compound  system  theory  remark  E°_red (vs. SHE) [V]
single-electron reduction of the [WO2F(OH)2(H2O)]⁻ anion to the [WOF(OH)4]²⁻ dianion in aqueous solution  -  r²SCAN-D4/SMD//B3LYP-D4 with 12 explicit outer waters  the method's mean absolute error on like measurements is 0.30 V  -1.36
0/−1 couple [CeF4(H2O)4]/[CeF4(H2O)3]⁻ in water, with H2O released  -  LC-ωPBE-D3(BJ)/SMD//B3LYP-D4 with no outer waters and a literature proton hydration energy  the same calculation in ωB97M-V/SMD missed its lab check; the method's mean absolute error on like measurements is 0.44 V  0.92
aqueous [TiCl5(H2O)]⁻/[TiCl5(H2O)]²⁻ couple  -  ωB97M-V/SMD//B3LYP-D4 with no outer waters and a literature proton hydration energy  this method missed its lab check; the method's mean absolute error on like measurements is 0.49 V  0.46
aqueous [TiOCl2(H2O)3] + H⁺ + e⁻ ⇌ [TiCl2(OH)(H2O)3]  -  PBE0-D3(BJ)/SMD//B3LYP-D4 with 12 explicit outer waters  the method's mean absolute error on like measurements is 0.19 V  0.13
the aqueous half-reaction [VOF2(H2O)3] + H⁺ + e⁻ ⇌ [VF2(OH)(H2O)3]  -  ωB97M-V/SMD//B3LYP-D4 with no outer waters  this method missed its lab check; the method's mean absolute error on like measurements is 0.49 V  0.54
the aqueous half-reaction [TeOF5(OH)]²⁻ + 2 H⁺ + 2 e⁻ ⇌ [TeF5(OH)]²⁻ + H2O  -  ωB97M-V/SMD//B3LYP-D4 with 12 explicit outer waters  the method's mean absolute error on like measurements is 0.19 V  1.37
aqueous half-reaction [WO2F(OH)2(H2O)]⁻ + H⁺ + e⁻ ⇌ [WOF(OH)3]⁻ + H2O  -  ωB97M-V/SMD//B3LYP-D4 with 12 explicit outer waters  the method's mean absolute error on like measurements is 0.19 V  -0.55
one-electron reduction of aqueous [Cu(C7H4O3)(H2O)4] to [Cu(C7H5O3)(OH)]⁻ and 3 H2O  ligand, in any protonation state: salicylate  ωB97M-V/SMD//B3LYP-D4 with 12 explicit outer waters  the method's mean absolute error on like measurements is 0.19 V  -0.29
the aqueous half-reaction [WOCl2(OH)2(H2O)]⁻ + H⁺ + e⁻ ⇌ [WCl2(OH)3(H2O)]⁻  -  LC-ωPBE-D3(BJ)/SMD//B3LYP-D4 with no outer waters  the same calculation in ωB97M-V/SMD missed its lab check; the method's mean absolute error on like measurements is 0.44 V  -0.57
[WOF3(OH)(H2O)]/[WOF3(OH)(H2O)]⁻ couple in aqueous solution  -  ωB97M-V/SMD//B3LYP-D4 with 12 explicit outer waters  the method's mean absolute error on like measurements is 0.19 V  -0.28
one-electron reduction of aqueous [Cu(H3SiO4)2(H2O)4] to [Cu(H3SiO4)2]⁻ and 4 H2O  ligand, in any protonation state: silicate  PBE0-D3(BJ)/SMD//B3LYP-D4 with no outer waters and a literature proton hydration energy  the same calculation in ωB97M-V/SMD missed its lab check; the method's mean absolute error on like measurements is 0.38 V  0.49
[TiCl3(OH)(H2O)2]/[TiCl3(OH)(H2O)2]⁻ couple in aqueous solution  -  PBE0-D3(BJ)/SMD//B3LYP-D4 with no outer waters and a literature proton hydration energy  the same calculation in ωB97M-V/SMD missed its lab check; the method's mean absolute error on like measurements is 0.38 V  -0.02
the aqueous half-reaction [GeF(OH)5]²⁻ + 2 H⁺ + 2 e⁻ ⇌ [GeOF(OH)]²⁻ + 3 H2O  -  PBE0-D3(BJ)/SMD//B3LYP-D4 with no outer waters  the same calculation in ωB97M-V/SMD missed its lab check; the method's mean absolute error on like measurements is 0.38 V  -0.36
aqueous half-reaction [Ru(NH3)6(H2O)]⁴⁺ + e⁻ ⇌ [Ru(NH3)6]³⁺ + H2O  -  PBE0-D3(BJ)/SMD//B3LYP-D4 with 12 explicit outer waters  the method's mean absolute error on like measurements is 0.19 V  1.95
reduction [Sn(HPO4)(OH)3(H2O)2]⁻ + 2 H⁺ + 2 e⁻ → [Sn(HPO4)(OH)(H2O)]⁻ + 3 H2O in aqueous solution  ligand, in any protonation state: phosphate  LC-ωPBE-D3(BJ)/SMD//B3LYP-D4 with no outer waters  the same calculation in ωB97M-V/SMD missed its lab check; the method's mean absolute error on like measurements is 0.44 V  0.24